Calculated properties

Au(Cl) Σ11 (113)/[1-10] symmetric tilt grain boundary, fcc Au host with Cl at the boundary, solute swapped for an Au atom 1.4 Å from the plane of the boundary, one per 0.71 nm² of boundary area
functional: r2SCAN
remark: this method missed its lab check
E$_{seg}$ relative to a substitutional site in bulk Au (negative if bound): -0.36 eV

anatase TiO$_2$/SiO$_2$ (001) superlattice, 5/1 cation-plane stacking, zero stress, I-4m2 symmetry
functional: PBEsol
remark: not checked against measurements; functionals give different space groups
softest optical mode frequency at Γ (36 atoms per cell, LO-TO splitting not included): 35 cm-1
highest Γ-point optical phonon frequency (36-atom cell, without LO-TO splitting): 836 cm-1

hydroxylated α-cristobalite SiO$_2$(101) with 4.9 single silanols per nm², reaction O-GaCl2* + Sb(SiMe3)3 → O-GaCl(Sb(SiMe3)2)* + SiMe3Cl (ligand swap with a co-reactant; following O-H* + GaCl3 → O-GaCl2* + HCl; the grafted Ga is bonded to one O and one OH of the surface), surface supercell of 1.63 nm²
functional: r2SCAN+rVV10
TS distance between the Ga and Sb atoms that become bonded: 2.55 Å
TS distance between the Si and Cl atoms that become bonded: 2.56 Å
TS bond length of the Sb–Si bond that is cleaved: 3.19 Å
TS bond length of the Ga–Cl bond that is cleaved: 2.33 Å
lower bound on the size of the imaginary frequency along the reaction coordinate at the TS: 112 cm-1

gaseous Al(NH2)3, name: triamidoaluminium
functional: binary-encounter-Bethe (BEB) theory on G0W0 levels//ωB97X-D3(BJ)
remark: not checked against measurements
electron-impact TICS at 10 eV: 0.138 Å²
electron-impact TICS at 12 eV: 0.851 Å²
electron-impact TICS at 15 eV: 2.10 Å²
electron-impact TICS at 20 eV: 4.61 Å²
electron-impact TICS at 30 eV: 8.09 Å²
electron-impact TICS at 50 eV: 10.9 Å²

clean AlN(10-10) surface, ordered monolayer of the amine C8H19N (R-NH2 → RNH2*, R = octyl), coverage 2.59 molecules nm⁻², 2 per surface cell
functional: BEEF-vdW on rev-vdW-DF2 geometries
remark: not checked against measurements; protons moved, so the layer isn't quite the equation's product
average reaction energy per adsorbate (uncoated surface and gas as reference, negative = favourable): -2.80 eV

amorphous In-Ga-Zn-O (In:Ga:Zn = 2:3:1), O atom (neighbours Ga at 1.95 Å (which has 5 O), In at 2.09 Å (4 O), In at 2.32 Å (5 O), In at 2.39 Å (6 O); 2.66 Å from the defect) at an O vacancy holding one H (charge +1; as H on metal; the missing O was bonded to 2 In and 2 Ga; nearest metals Ga at 1.9 Å, Ga at 2.2 Å, In at 2.4 Å, In at 2.4 Å and Zn at 3.5 Å)
functional: LAK on r2SCAN geometries
remark: such values missed their lab check; a learned potential made the glass
C_Q (e²qQ/h) of ¹⁷O: -1.61 MHz
quadrupolar asymmetry parameter η$_Q$: 0.72

Ag [Fm-3m], Ni on Ag's site at the 1/2⟨110⟩ edge dislocation, Burgers vector 1/2⟨110⟩, line along ⟨112⟩, glide plane (111), one defect per 9.9 Å of line
functional: PBEsol
nearest-neighbor distance of Ni at the dislocation core: 2.64 Å
Löwdin Q(Ni), core site: 0.04 e
separation between the most favourable binding site and the centre of the dislocation core: 5.5 Å
percentage excess in Voronoi volume at its preferred site in the pristine core: -2.0 %

gas-phase abstraction Pt(CH3)2(cod) + NH2 → Pt(cyclo[CH2CH2CHCHCH2CHCHCH])(CH3)2 + NH3, cod: 1,5-cyclooctadiene
functional: ωB97X-D3(BJ)
ΔS of reaction at 1 bar and 298 K: 13.7 J/(mol K)
ZPE correction to ΔH$_{rxn}$: 2.8 kJ/mol